PBE run on HfGeO4 (P-4m2), constrained to the HfZrO4 lattice finished: computed direct band gap = 0.196 eV
vdW-DF-cx run on Zn3GeO4 (R3m) (remark: doubtful: the gap is so narrow that the bands may be inverted) finished: m_e* = 0.16 m0